Computed values

WNi7 (P-6m2), neutral missing Ni atom (site 3 of 3), 24-atom supercell
functional: hybrid DFT (HSE06)
remark: doubtful: the average over energy may be far from the value at the Fermi level itself, and can even change the other way
average DOS within approximately ±0.4 eV of the Fermi level: 0.586 states/eV per atom

PdAu17In9 (I4mm)
functional: BEEF-vdW
average DOS within approximately ±0.4 eV of the Fermi level: 0.325 states/eV per atom

orthorhombic PtSi (Pnma)
functional: DFT (LDA)
average DOS within approximately ±0.4 eV of the Fermi level: 0.254 states/eV per atom

Ta2MoAlN2 (P4/nmm), neutral antisite Mo on the Ta sublattice (site 1 of 2), 48-atom supercell
functional: hybrid DFT (HSE06)
average DOS within approximately ±0.4 eV of the Fermi level: 0.243 states/eV per atom

TiNbWAl5 (P4/mmm), Zn substituting for Al (next to 6 Al, 2 Nb, 2 Ti and 2 W), 1 in 20
functional: DFT (r2SCAN)
average DOS within approximately ±0.4 eV of the Fermi level: 0.484 states/eV per atom

1T-tantalum disulfide (P-3m1), O-on-S substitution, 25% O-doped
functional: rVV10
average DOS within approximately ±0.4 eV of the Fermi level: 0.590 states/eV per atom

Y3GaO (Cmcm)
functional: DFT (r2SCAN)
average DOS within approximately ±0.4 eV of the Fermi level: 0.674 states/eV per atom

Na2MnSnO4 (P2/m)
functional: DFT (r2SCAN)
average DOS within approximately ±0.4 eV of the Fermi level: 0.076 states/eV per atom
spin polarization P close to the Fermi level: 95.80 %
highest spin magnetic moment among all atomic sites: 4.385 μ_B

Ag2NiGaF8 (Cmmm), Pd substituting for Ag, 1 in 4
functional: HISS
remark: doubtful: the cell isn't fully relaxed
average DOS within approximately ±0.4 eV of the Fermi level: 0.000 states/eV per atom
net spin magnetisation per cell: 1 μ_B
highest spin magnetic moment among all atomic sites: 1.804 μ_B

Ti2Ni (Fd-3m)
functional: r²SCAN+rVV10
average DOS within approximately ±0.4 eV of the Fermi level: 1.219 states/eV per atom

Y4GaAsS2 (P2/m)
functional: hybrid DFT (HSE06)
average DOS within approximately ±0.4 eV of the Fermi level: 0.224 states/eV per atom

Sr2HfIrO6 (C2/m), neutral Sr interstitial, 30-atom cell
functional: DFT (r2SCAN)
average DOS within approximately ±0.4 eV of the Fermi level: 0.268 states/eV per atom
spin polarization P close to the Fermi level: -28.59 %
net spin magnetisation per cell: 0.990 μ_B
highest spin magnetic moment among all atomic sites: 0.260 μ_B

B6N3P2As (P3m1)
functional: v2-sregTM
average DOS within approximately ±0.4 eV of the Fermi level: 0.041 states/eV per atom

CaScGa (P4/nmm), Al-on-Ga substitution, substitution level 1/8
functional: hybrid DFT (HSE06)
remark: doubtful: the average over energy may be far from the value at the Fermi level itself, and can even change the other way
average DOS within approximately ±0.4 eV of the Fermi level: 0.431 states/eV per atom

MgHf4InN2 (P-6m2)
functional: DFT (r2SCAN)
average DOS within approximately ±0.4 eV of the Fermi level: 0.397 states/eV per atom

Ti7As2S2 (Imm2)
functional: HSE12s
average DOS within approximately ±0.4 eV of the Fermi level: 0.483 states/eV per atom

infinite-layer SrCuO2, Cd-on-Sr substitution, substitution level 1/8
functional: DFT (r2SCAN)
average DOS within approximately ±0.4 eV of the Fermi level: 0.176 states/eV per atom

Pd2AuAl (P4/mmm), Li-on-Pd substitution, substitution level 1/16
functional: DFT-PBEsol
average DOS within approximately ±0.4 eV of the Fermi level: 0.326 states/eV per atom

Mg8Ga (I4/mmm), Cd-on-Ga substitution, substitution level 1/8
functional: hybrid DFT (HSE06)
average DOS within approximately ±0.4 eV of the Fermi level: 0.344 states/eV per atom

MoIr6Rh (P-6m2), neutral missing Ir atom (site 2 of 2), 24-atom supercell
functional: hybrid DFT (HSE06)
average DOS within approximately ±0.4 eV of the Fermi level: 0.736 states/eV per atom

Ni5GaBi (P4/mmm)
functional: DFT-PBEsol
average DOS within approximately ±0.4 eV of the Fermi level: 0.750 states/eV per atom

NbPt9Zn2 (P4/mmm), neutral missing Pt atom (site 4 of 4), 24-atom supercell
functional: r²SCAN+SOC
average DOS within approximately ±0.4 eV of the Fermi level: 0.617 states/eV per atom

MgPtAl5 (P4/mmm), neutral antisite Mg on the Pt sublattice, 28-atom supercell
functional: OFR2
average DOS within approximately ±0.4 eV of the Fermi level: 0.345 states/eV per atom

LaPt4CuGa2 (R-3m), Si-on-Ga substitution, substitution level 1/8
functional: optB88-vdW
average DOS within approximately ±0.4 eV of the Fermi level: 0.384 states/eV per atom